[rev-vdW-DF2] AsBeLi(11-20) (P63mc), film thickness 9.6 Å: electron affinity = 3.5 eV
[rSCAN] ordered Hf0.8Ti0.2S0.2Se1.8, neutral Ti antisite on the Hf site (site 2 of 4) in a sheet, 30-atom supercell: electron affinity = 5.3 eV
[HSEsol] Cs2Se (dicesium selenide), film, in (010) orientation,, approximately 10 Å thick, with Tl on the outermost Cs sites: electron affinity = 2.1 eV
[PBEsol+D3(BJ)] theta-Al2O3 (C2/m), (100) surface, 11.5 Å film: electron affinity = 2.5 eV [measured: Al2O3 (phase not stated): electron affinity 1.35 eV]
[HSEsol+SOC] CaO8Ti2W(110) (C2/m), film thickness 14.1 Å: electron affinity = 5.2 eV
[r2SCAN] AsBa2BiCd(110) (Cmc21), film thickness 13.7 Å: electron affinity = 2.0 eV
[LDA] I6InLu (C2), 2D sheet, 2 monolayers: electron affinity = 4.9 eV
[HSE06] GaP (gallium monophosphide) (P42/mnm), (001)-oriented surface, film thickness 5.8 Å: electron affinity = 4.5 eV [measured: GaP (cubic, F-43m): electron affinity 4 eV]
[HSE06+D3] SiP (silicon monophosphide) (R-3m), 2D sheet, 2 monolayers: electron affinity = 4.0 eV
[PBEsol] BGaInP3(010) (Cm), film thickness 5.5 Å: electron affinity = 4.9 eV
[r2SCAN] CaHSbZn(11-20) (R-3m), film thickness 4.3 Å: electron affinity = 2.9 eV
[r2SCAN] SrZnO2 (strontium zincate) (P3121), (10-10)-oriented surface, film thickness 11.4 Å: electron affinity = 2.1 eV
[BEEF-vdW] Na2InGaSe4 (I-4), (100) surface, 16.8 Å film: electron affinity = 4.3 eV
[revTPSS] scheelite-type calcium molybdenum oxide(001) (I41/a), film thickness 11.3 Å: electron affinity = 3.9 eV
[HSE06] Al2SrTe4(100) (I422), film thickness 4.1 Å: electron affinity = 2.9 eV
[HISS] BaMgO2 (P4/nmm), (100) surface, 11.8 Å film: electron affinity = 0.9 eV